Simulation summary

bare Ru(0001) slab, surface Ru atom (bonded to 9 Ru, and to N of the adsorbate; 0.1 Å above the adsorbate-free surface's top heavy atom) beside intact adsorbed N2, coverage 0.99 per nm²; r2SCAN+rVV10; smallest bonded Ru–Ru distance 2.67 angstrom; upper end of the Ru–Ru bond-length range 2.73 angstrom; surface–adsorbate Ru–N bond length 1.97 angstrom